transition-state theory on rev-vdW-DF2//r2SCAN+rVV10 gives the reaction Hf(NMe2)4 → HfC8H24N4(H)* (in which the surface's O-H bond parts, with what it took from the surface in brackets; Hf(NMe2)4 = tetrakis(dimethylamido)hafnium) at a full inhibitor layer of p-toluidine (bound by toluidine + OH* → C7H8N* + H2O; 4.2 per nm²) on amorphous HfO2 surface bearing 6.7 OH groups per nm² (surface cell area 1.19 nm², p = 10 Pa) (remark: not checked against measurements; a higher saddle may lie on the way; a product has no bond to the surface, and might desorb; one patch of a glass that a learned potential made; other bonds change too; the product can fall back, so it assumes a further step that takes 1 s; with estimated vibrations) a log10 of the net turnover frequency in s⁻¹ at 150 °C, neglecting competing reactions of -36.8, a log10 of the net turnover frequency in s⁻¹ at 250 °C, neglecting competing reactions of -30.8 and a log10 of the net turnover frequency in s⁻¹ at 350 °C, neglecting competing reactions of -27.4.